DFT results

## amorphous SiO2 film surface with an areal OH density of 4.1/nm², reaction [C4H7O2]* + HfCp(NMe2)3 → NMe2* + [C4H7O2]Hf(C5H5)(NMe2)2 (HfCp(NMe2)3 = (cyclopentadienyl)tris(dimethylamido)hafnium) at a full inhibitor layer of butanoic acid (bound by nPrCOOH + OH* → C4H7O2* + H2O; 3.4 per nm²), surface cell area 1.45 nm², p = 10 Pa
transition-state theory on r²SCAN+rVV10 results
remark: not checked against measurements; from a constrained structure, not a true saddle; one patch of a glass that a learned potential made; the slab has a lower form; with estimated vibrations
lg(r_net / s⁻¹) per site, competing pathways excluded, T = 150 °C: -22.2
lg(r_net / s⁻¹) per site, competing pathways excluded, T = 250 °C: -18.9
lg(r_net / s⁻¹) per site, competing pathways excluded, T = 350 °C: -16.7